First-principles data

| formula | space group | theory | result |
|---|---|---|---|
| Sc2AgAl9 | P4/mmm | r2SCAN | reflectance (450 nm) 68 %; reflectance (550 nm) 69 %; reflectance (633 nm) 69 %; reflectance (650 nm) 68 % |
| Cu3Zn7 | C2/m | r2SCAN | volume 13.0 Å³/atom |
| ZrMnGa | Imma | r2SCAN | states at the Fermi level 0.66 per eV per atom |
| Ti2Co3In | P-3m1 | r2SCAN | calculated band gap 0.00 eV |